Calculated properties

Calculations on tetragonal Cr4Ru (space group I4/m, #87) ((100) biaxial strain, ε = -3%) with r²SCAN yield a lattice constant c of 2.762 Å, a density of 8.998 g/cm³, a mean distance to the nearest neighbour of 2.379 Å, a shortest distance from Ru to its first shell of neighbours of 2.507 Å and a strain normal to the (100) plane of 3.049 %.